Computed values

Compound  System  Method  Remark  Result
H-terminated Si(100)-(2×1) (one H per dimer atom)  etch step (*Si)2(*SiH)SiF + HF(g) → (*Si)(*SiH)SiF2 + *SiH (HF breaking the Si-Si back bond; doped with P; P in place of a subsurface Si, two bonds from the site), simulation cell of 1.18 nm²  r2SCAN+rVV10  a state is metallic, and so sensitive to the k-mesh; for very heavy doping, and the dopant's effect is uncertain by about 0.1 eV  change in the cell's outward dipole (with the products adsorbed, from the surface before the step) -0.06 e Å
H/Ge(111) at a coverage of one H on every top-layer Ge atom  etch step (*Ge)Ge(OH)3 + H2O(g) + NH3(g) → *GeH + Ge(OH)4(g) + NH3(g) (H2O breaking the last Ge-Ge back bond, with NH3 as the proton's relay; once the site has reacted with 2 H2O), simulation cell of 1.25 nm²  r2SCAN+rVV10  may include the relief of strain in an etched pit  change in the cell's outward dipole (after the step, with any gaseous product gone, from the surface before the step) 0.00 e Å
otherwise clean AlN(10-10)  reaction Zn(C2H5)2(g) + NH2* → NH(ZnC2H5)* + C2H6(g) (exchange with a surface group; the two bonds swap partners) at a surface Al atom, H* on a neighboring N, 1.23 nm² periodic cell  r2SCAN+rVV10  the saddle covers only a later part of the step  change in the cell's outward dipole (at the transition state, from the surface before the step) 0.17 e Å
bare AlAs (110) surface  reaction Te(C2H5)2(g) → TeC2H5* + C2H5* (dissociative adsorption; TeC2H5 goes to the As atom and C2H5 to the Al atom) at two bonded surface atoms (bare Al and bare As), in-plane supercell area of 1.36 nm²  r2SCAN+rVV10  -  change in the cell's outward dipole (at the transition state, from the surface before the step) 0.57 e Å; change in the cell's outward dipole (with the products adsorbed, from the surface before the step) 0.42 e Å
(100)-oriented Si0.5Ge0.5 with a 2×1 surface whose dimer atoms each carry one H  etch step (*Ge)(*Si)GeH2 + H(g) → (*Ge)GeH3 + *Si• (H• breaking the Ge-Si back bond, from the Ge side; once the site has reacted with 1 H2), at a site with one Ge that starts bonded to H at 1.53, H at 1.54, Si at 2.39 and Ge at 2.43 Å, whose 2.39 Å bond breaks, 1.22 nm² cell  r2SCAN+rVV10  one random arrangement of the alloy  change in the cell's outward dipole (with the products adsorbed, from the surface before the step) -0.02 e Å
bare α-Al2O3(1-102) slab  etch step *AlBr + HBr(g) → *AlBr-Br + H (on 1 O), where Br is shared with Al (HBr splitting its H-Br bond; once the site has reacted with 1 HBr), simulation cell of 1.22 nm²  r2SCAN+rVV10  -  change in the cell's outward dipole (after the step, with any gaseous product gone, from the surface before the step) 0.25 e Å
(110) face of InAs with no preadsorbed species  etch step *InBr2 + HBr(g) → *InBr2-Br + H (on 1 Br) (HBr splitting its H-Br bond; once the site has reacted with 2 HBr), simulation cell of 1.57 nm²  r2SCAN+rVV10  the reference surface relaxed to a lower form; the saddle covers only a later part of the step; the site starts with other ligands than the equation's  change in the cell's outward dipole (at the transition state, from the surface before the step) 0.27 e Å